Simulation summary

| crystal | space group | case | functional | remark | substitution energy [eV] |
|---|---|---|---|---|---|
| BaFeAl3 | No. 221 | Cu substitutional on Fe, 1 of 7 replaced | r2SCAN | - | 0.9 |
| YZrCo2 | No. 123 | W substitutional on Zr, 1 of 8 replaced | MACE-MPA-0 (machine-learned potential) | - | 1.5 |
| TiNbAlC | No. 164 | Ta substitutional on Ti, 1 of 8 replaced | r2SCAN | doubtful | 0.2 |
| LaMn2BSi2 | No. 123 | C substitutional on B, 1 of 4 replaced | PBEsol | - | 0.2 |